Calculations on a C atom (bonded to 3 H and C; one of 2 alike) of intact adsorbed acetylacetone (enol) on fluorinated monoclinic HfO2(001), with 7.6 bridging F per nm² (coverage 0.95 per nm²) with PBEsol ΔSCF on r2SCAN+rVV10 geometries (remark: not checked against measurements; one of several forms of this termination; the surface is metastable, as it has a lower form) yield a C 1s core-level shift relative to C bonded to 3 H and C in gas-phase Hacac, averaged over 2 such atoms of 0.06 eV.
Calculations on a C atom (in a molecule with no bond to the surface; bonded to H and 2 C; one of 2 alike) of intact adsorbed Pd(acac)2 on α-cristobalite SiO₂(101) slab with single (Q3) silanols at a coverage of 4.9 nm⁻² (at a coverage of 0.61/nm²) with HSE06 ΔSCF on r2SCAN+rVV10 geometries (remark: not checked against measurements) yield a core-level C 1s binding-energy shift (relative to C bonded to H and 2 C in gaseous Pd(acac)2) of 0.49 eV.